Within r2SCAN, W on the Al site at the coincidence interface between RuAl(110) and Ti-terminated TiN(111) (ground-state solute site, one solute per 1.64 nm² of interface, lattice-matched at 13:21 surface cells with a 11.3° twist, TiN strained by 1.7% and -1.2%) (remark: an idealized interface, with no sites tried inside the TiN) is found to have a shortest W-Ru distance from the solute of 2.56 Å, a shortest W-Al distance from the solute of 2.93 Å, a Bader charge of the W solute of 0.84 e and a Voronoi volume of the W solute of 13.8 Å³.